Simulation summary

hydroxylated α-Al2O3 (0001) facet with bridge-bonded OH at a surface concentration of 15.3/nm², Si atom (in C3H7Cl2Si; bonded to C and 2 Cl, and to O of the surface) of the adsorbed product of the step O-H* + Si(nPr)Cl3 → O-Si(nPr)Cl2* + HCl, coverage 0.73 × 10¹⁴ cm⁻² / r2SCAN+rVV10 (remark: the product may have lower forms) / Si-C bond distance: 1.86 Å / Si-Cl bond length (min): 2.10 Å / maximum bond distance r_max(Si–Cl): 2.11 Å / d(Si–O_surf): 1.61 Å / height h above the top non-H atom of the adsorbate-free slab: 1.8 Å